DFT results

r2SCAN+rVV10 predicts that C17H19ClN2S [Pc] has a m_h* (⊥ bc plane) of 11 m_0 and an effective hole mass along the crystallographic c axis of 26 m_0. r2SCAN+rVV10 gives Rb2AgMgCl5 [Cmc2_1] an effective hole mass along the crystallographic c axis of 3.1 m_0 and a hole effective mass along [100] of 3.6 m_0.